* CuBe4O5 [C2]: r2SCAN+U (remark: the magnetic order is undecided) maximum on-site magnetic moment 0.70 Bohr magnetons, magnetisation μ$_{0M}$ 0.15 T, magnetic energy difference ΔE = E$_{other}$ − E$_{FM}$ (lowest-energy other order) 0.0 meV per magnetic atom
* CdSb$_2$ [Pna2$_1$, orthorhombic]: r2SCAN+rVV10 B$_0$ 40 GPa
* OsTc$_7$N$_4$ [P6$_3$/mmc, hexagonal]: r2SCAN magnetic moment per atom 0.00 μB/atom
* Pb$_4$La$_4$Ti$_7$O$_{24}$ [P1, triclinic]: r2SCANh calculated band gap 3.33 eV
* Ni$_3$PdSi$_4$ [P2$_1$/m, monoclinic]: r2SCAN electrical resistivity due to phonon scattering at 300 K in the direction of highest conductivity, calculated with r²SCAN 12.20 μΩ·cm
* InGaSe$_3$S$_2$ [Cc, monoclinic]: r2SCAN atomic volume 26.6 A^3/atom
* Ga$_4$BiSb$_3$ [I-42m, tetragonal]: r2SCAN atomic volume 29.6 A^3/atom
* BaLaY$_3$Si$_3$O$_{13}$ [P2$_1$, monoclinic]: Boltzmann equation in the hybrid HSE06 proportion of lattice thermal conductivity due to interband phonon tunnelling at 300 K (Boltzmann transport, HSE06) 37.24 %, max-to-min anisotropy ratio of the phonon thermal conductivity at 300 K from HSE06 BTE calculations 1.15, lattice thermal conductivity along the least conductive direction at 300 K (BTE, HSE06) 1.27 W/m·K, mean phonon Γ/ω (HSE06, 300 K) 3.0 %, average lattice thermal conductivity at 300 K from the Boltzmann transport equation (HSE06) 1.38 W/m·K
* Li2CuBN2 [P42/mnm]: HSE06 calculated minimum direct band gap 3.73 eV
* Bi3SbAs2 [P3m1]: r2SCAN atomic volume 30.5 A^3/atom
* KInSb4 [C2], temperature: 600, bands: hse06, carriers: electrons, doping: 19: phonons at Γ and the response to a field (r2SCAN+rVV10) static dielectric constant ε$_s$ (AMSET input) 14.0, effective phonon energy for polar optical scattering 14 meV
* α-ZnP$_2$O$_6$: HSE06 calculated minimum direct band gap 7.07 eV, mass per unit volume 3.55 g cm⁻³, energy relative to competing phases 10 meV atom⁻¹; vs experiment: ZnP2O6 (amorphous): density 2.88 g/cm³ (melt-quenched glass)
* MgBeH4 [I41/amd]: HSE06 calculated minimum direct band gap 5.76 eV
* LaMgZnNbN$_4$ [Cc, monoclinic]: r2SCAN with independent particles and HSE06's gap, where absorption reaches 1 per μm (remark: by direct transitions alone, 0.77 eV above the indirect gap) photon energy at α = 1 × 10⁴ cm⁻¹ 3.24 eV
* Be$_4$BN$_2$ [R-3m, rhombohedral]: r2SCAN atomic volume 7.0 A^3/atom
* Ba$_2$CaMg$_2$PbSb$_3$ [P-3m1, trigonal]: r2SCAN E$_f$ -0.98 eV/atom
* Cs$_2$In$_2$O$_3$ [Pnc2, orthorhombic]: r2SCAN+rVV10 B$_0$ 50 GPa
* Cu3Mg2SbO6 [R-3c]: r2SCAN highest principal lattice thermal conductivity (LTC) at 300 K from an r2SCAN phonon BTE calculation 17.67 W/m·K, r2SCAN gain in phonon thermal conductivity at 300 K with all elements monoisotopic 2.1 %
* AlBe₃AgTe₅ [P1, #1]: r2SCAN+rVV10 atomic volume 25.3 A^3/atom
* Mo10Re3Al [P4/mmm], (110) surface: r2SCAN surface formation energy 2.91 J/m^2
* ThGe [Cmcm, orthorhombic]: r2SCAN B$_0$ 84 GPa
* TaNb$_2$In [P4$_2$/mmc, tetragonal]: r2SCAN E$_f$ -0.01 eV/atom
* LiCuGe$_2$Te$_3$ [Cm, monoclinic]: HSE06 E$_f$ -0.27 eV/atom
* TiZnSb2 [I-42d], (101) surface: r2SCAN (remark: may be polar) surface formation energy 0.23 J/m^2